Computed values

According to HSE, a Sr atom occupying a Ge lattice site (Sr_Ge) in triclinic Ge₄Se₃S [P1̄, #2] (ordered alloy, 2i site coordinated by 1 S and 2 Se, average bond length 2.53 Å, elemental reservoirs) (remark: not checked against measurements) has a formation energy with the Fermi level at midgap of -3.62 eV, a thermodynamically stable charge state at EF = E_VBM + Eg/2 of 0.00 e and a defect formation energy of the 0 charge state for EF at the valence band edge of -3.62 eV. According to GGA-PBEsol, anatase TiO2 with 2 W for Ti and 1 Ti vacancy in 16 formula units (lowest arrangement found, stress-free, space group C2, the ideal anatase cell's axes a ≤ b, single domain at 0 K and fixed strain) (remark: the same calculation in r2SCAN+rVV10 missed its lab check) has a dielectric constant along b between fields of ±1 MV/cm of 62.2, a field-induced polarization along b at 1 MV/cm of 5.42 μC cm⁻² and a stored energy density ∫E dP from 0 to 1 MV/cm along b of 2.67 J/cm³.